First-principles data

Calculations on the gas-phase dissociative ionization e⁻ + AlMe2(OMe) → AlMe(OMe) + CH3⁺ + 2 e⁻ with CCSD(T)//ωB97X-D3(BJ) (remark: not checked against measurements) yield a thermochemical threshold energy at 0 K of 13.33 eV.
With B2GP-PLYP-D3(BJ)//ωB97X-D3(BJ), we obtain for dissociative electron attachment to gas-phase SnH$_{2}$(OH)$_{2}$ producing SnH$_{2}$(OH)⁻ and OH (remark: not checked against measurements) a thermochemical threshold energy at 0 K of 1.90 eV.
With ωB97M-V//ωB97X-D3(BJ), we obtain for the gas-phase dissociative electron attachment e⁻ + SrCp2 → SrCp⁻ + Cp (remark: not checked against measurements) a thermochemical threshold energy at 0 K of 3.10 eV.
With r²SCAN-D4//ωB97X-D3(BJ), we obtain for the gas-phase ion-pair formation e⁻ + HO2 → OH⁺ + O⁻ + e⁻ (parent molecule: hydroperoxyl radical) (remark: not checked against measurements) a thermochemical threshold energy at 0 K of 14.45 eV.